First-principles data

* Sc3RhO6 (space group R-3), Rh vacancy: the study of a defect (r²SCAN, against HSE06's band edges, with one trapped carrier's self-interaction removed) ΔHf of the defect at EF = E_VBM + Eg/2 in its most favorable growth limit 1.49 eV, formation energy of the defect on its preferred site (Fermi level at midgap, most favourable chemical potentials) 1.49 eV
* Ba3Al2N4 (space group Pnna): r2SCAN meta-GGA G 35 GPa, elastic modulus 92 GPa
* InGa2AlO6 (space group C2/c): the study of doping limits (r²SCAN, against HSE06's band edges) n-type doping limit below the conduction band minimum -0.71 eV
* Zr7TcO16 (space group P1): r2SCAN meta-GGA max. atomic moment 1.70 μB, saturation magnetization 0.00 T, magnetic energy difference ΔE = E_other − EFM (lowest-energy other order) -2 meV per magnetic atom
* HgIn4As4Se (space group R3m), hydrogen interstitial: r²SCAN+rVV10, against HSE06's band edges formation energy of H_i⁺ at the VBM 0.91 eV
* NiAl5 (space group I4/mcm): r2SCAN meta-GGA G 60 GPa, elastic modulus 150 GPa
* MnGe2Se4 (space group P-1): r²SCAN+rVV10 max. atomic moment 4.33 μB, saturation magnetization 0.00 T, magnetic energy difference ΔE = E_other − EFM (lowest-energy other order) -37 meV per magnetic atom
* WBe3 (space group R-3m): r2SCAN meta-GGA G 180 GPa, elastic modulus 415 GPa
* C14 YOs2 (space group P63/mmc): r²SCAN+rVV10 volume 18 Å³ per atom
* Cs2HgF4 (space group I4/mmm), (001) facet: r²SCAN+rVV10 surface energy γ 0.2 J/m²
* MgZr2O5 (space group Cmcm): G0W0 with the Bethe-Salpeter equation (from r²SCAN) lowest direct excitonic transition energy from G₀W₀ and the Bethe–Salpeter equation 6.02 eV, calculated exciton binding energy Eb accounted for in the optical band gap 0.99 eV
* Ba2InO4 (space group I4/mmm): r2SCAN meta-GGA Wulff shape elongation 1, particle flatness (Wulff model) 1.3, surface energy weighted by Wulff facet area fractions 0.685 J/m², energy of formation of a 5 nm nanocrystal -2.183 eV/atom